DFT results

formula; system; method; remark; result
bare Ru(0001) slab; "C atom (in C4CrO4; bonded to O and Cr, and to Ru of the surface) of reacted Cr(CO)6 (split into C4CrO4 (on Ru) and 2 × CO (on Ru)), surface coverage 0.99 nm⁻²"; PBEsol ΔSCF on r2SCAN+rVV10 geometries; "not checked against measurements; other products may be lower"; ΔBE(C 1s) vs. C bonded to O and Cr in Cr(CO)₆(g), bare-surface work function added -3.17 eV
OH-terminated amorphous SiO₂ (4.1 OH nm⁻²); "C atom (in a molecule with no bond to the surface; bonded to O and Mo; one of 6 alike) of intact adsorbed Mo(CO)6, surface coverage 0.69 nm⁻²"; PBEsol ΔSCF on r2SCAN+rVV10 geometries; "not checked against measurements; one small patch, and a learned potential made the glass; the surface is metastable, as it has a lower form"; core-level C 1s binding-energy shift (relative to C bonded to O and Mo in gaseous hexacarbonylmolybdenum) -0.66 eV
bare Mo(110) slab; "C atom (bonded to O and 2 C, and to Mo of the surface; C-O 1.41 Å, C-C 1.47 to 1.51 Å, C-surface Mo 2.22 Å) of intact adsorbed hexafluoroacetylacetone (enol), surface coverage 0.89 nm⁻²"; RPBE ΔSCF on r2SCAN+rVV10 geometries; not checked against measurements; core-level C 1s binding-energy shift (relative to C bonded to O and 2 C in gaseous Hhfac, 1.23, 1.43 and 1.54 Å from its heavy neighbours, after adding the adsorbate-free surface's work function) -4.23 eV
OH-terminated amorphous Al₂O₃ (7.2 OH nm⁻²); "C atom (bonded to 3 H and Si; one of 3 alike) of intact adsorbed SiMe3(OH), surface coverage 0.90 nm⁻²"; HSE06 ΔSCF on r2SCAN+rVV10 geometries; "not checked against measurements; one small patch, and a learned potential made the glass; the surface is metastable, as it has a lower form"; core-level C 1s binding-energy shift (relative to C bonded to 3 H and Si in gaseous SiMe3(OH)) 0.25 eV
bare Ir(111) slab; "C atom (bonded to 3 H and N; one of 4 alike) of intact adsorbed SiMe2(NMe2)2, surface coverage 0.98 nm⁻²"; RPBE ΔSCF on r2SCAN+rVV10 geometries; not checked against measurements; C 1s XPS chemical shift vs. C bonded to 3 H and N in BDMADMS vapor with the adsorbate-free surface's work function added -0.07 eV
clean monoclinic HfO₂(1̄11) surface; "C atom (bonded to 3 H and C; one of 2 alike) of intact adsorbed Ru(EtCp)2, surface coverage 0.76 nm⁻²"; HSE06 ΔSCF on r2SCAN+rVV10 geometries; not checked against measurements; core-level C 1s binding-energy shift (relative to C bonded to 3 H and C in gaseous Ru(EtCp)2) 0.03 eV